Relaxed structures from a DFT study of W(C6H6) adsorbed on W(110)

They can include metastable forms and reference structures, such as a clean host or a free molecule. Learned potentials proposed many of the starting structures, and made any amorphous part.

A slab (C6H6W65), relaxed in rev-vdW-DF2 with the first 32 atoms held:
77
Lattice="10.9878 0 0 -3.6626 10.3594 0 0 0 25" pbc="T T F"
W 0 0 6
W 2.747 0 6
W 5.494 0 6
W 8.241 0 6
W -0.916 2.59 6
W 1.831 2.59 6
W 4.578 2.59 6
W 7.325 2.59 6
W -1.831 5.18 6
W 0.916 5.18 6
W 3.663 5.18 6
W 6.41 5.18 6
W -2.747 7.769 6
W 0 7.769 6
W 2.747 7.769 6
W 5.494 7.769 6
W 0.916 1.295 8.243
W 3.663 1.295 8.243
W 6.41 1.295 8.243
W 9.156 1.295 8.243
W 0 3.885 8.243
W 2.747 3.885 8.243
W 5.494 3.885 8.243
W 8.241 3.885 8.243
W -0.916 6.475 8.243
W 1.831 6.475 8.243
W 4.578 6.475 8.243
W 7.325 6.475 8.243
W -1.831 9.064 8.243
W 0.916 9.064 8.243
W 3.663 9.064 8.243
W 6.41 9.064 8.243
W 0.012 0.004 10.498
W 2.751 0.008 10.476
W -0.903 2.615 10.451
W 1.835 2.589 10.499
W 4.587 2.584 10.501
W 7.332 2.594 10.492
W 0.913 5.182 10.492
W 3.666 5.176 10.499
W 6.404 5.174 10.476
W 9.141 5.194 10.501
W 2.727 7.749 10.451
W -0.019 7.78 10.501
W 5.495 7.757 10.497
W 8.229 7.778 10.484
W 4.592 10.35 10.477
W 1.83 10.352 10.492
W 0.935 1.318 12.645
W -0.013 3.888 12.634
W 4.564 6.449 12.645
W 1.824 6.487 12.634
W 3.68 1.302 12.657
W 6.418 1.29 12.749
W 9.162 1.321 12.674
W 2.745 3.886 12.663
W 5.493 3.867 12.658
W 8.212 3.883 12.654
W -0.88 6.451 12.667
W 0.909 9.094 12.654
W 3.64 9.051 12.674
W 7.316 6.472 12.753
W -1.831 9.075 12.752
W 6.401 9.071 12.826
W 4.617 10.333 14.526
C -2.031 7.275 14.663
H -1.14 6.647 14.918
C 7.67 6.629 14.931
C 6.499 7.471 14.885
C -1.855 8.704 14.931
C -3.041 9.523 14.883
C 6.591 8.943 15.011
H 0.713 0.202 15.226
H 5.553 7.036 15.231
H 7.634 5.678 15.464
H -0.97 9.06 15.459
H 5.986 9.371 15.878

A slab (C6H6W65), relaxed in rev-vdW-DF2 with the first 32 atoms held:
77
Lattice="10.9878 0 0 -3.6626 10.3594 0 0 0 25" pbc="T T F"
W 0 0 6
W 2.747 0 6
W 5.494 0 6
W 8.241 0 6
W -0.916 2.59 6
W 1.831 2.59 6
W 4.578 2.59 6
W 7.325 2.59 6
W -1.831 5.18 6
W 0.916 5.18 6
W 3.663 5.18 6
W 6.41 5.18 6
W -2.747 7.769 6
W 0 7.769 6
W 2.747 7.769 6
W 5.494 7.769 6
W 0.916 1.295 8.243
W 3.663 1.295 8.243
W 6.41 1.295 8.243
W 9.156 1.295 8.243
W 0 3.885 8.243
W 2.747 3.885 8.243
W 5.494 3.885 8.243
W 8.241 3.885 8.243
W -0.916 6.475 8.243
W 1.831 6.475 8.243
W 4.578 6.475 8.243
W 7.325 6.475 8.243
W -1.831 9.064 8.243
W 0.916 9.064 8.243
W 3.663 9.064 8.243
W 6.41 9.064 8.243
W 5.48 0.009 10.477
W 8.242 0.008 10.492
W -0.896 2.58 10.501
W 1.844 2.581 10.484
W 4.577 2.602 10.497
W 7.345 2.61 10.45
W -1.829 5.178 10.492
W 0.932 5.165 10.502
W 3.669 5.186 10.476
W 6.407 5.183 10.499
W -0.013 7.744 10.451
W 2.74 7.765 10.492
W 5.485 7.776 10.501
W 8.237 7.771 10.499
W -0.928 10.356 10.498
W 7.321 10.351 10.476
W 5.508 3.911 12.645
W 8.248 3.873 12.634
W -0.902 6.471 12.634
W -1.851 9.042 12.645
W 6.432 1.308 12.673
W 9.164 1.266 12.654
W -0.036 3.909 12.666
W 1.861 6.476 12.654
W 4.579 6.492 12.658
W 7.327 6.473 12.663
W 0.911 9.038 12.674
W 3.654 9.07 12.75
W 6.393 9.057 12.658
W 0.915 1.285 12.753
W 3.672 1.288 12.825
W 2.757 3.887 12.753
W 5.457 0.027 14.526
C 1.119 3.087 14.663
C 2.13 0.838 14.879
C 0.943 1.658 14.93
C 3.576 2.89 14.884
H 0.229 3.715 14.92
C 2.406 3.731 14.93
C 3.485 1.418 15.01
H 4.522 3.326 15.229
H -1.626 10.159 15.224
H 0.059 1.302 15.462
H 2.444 4.684 15.461
H 4.09 0.989 15.877
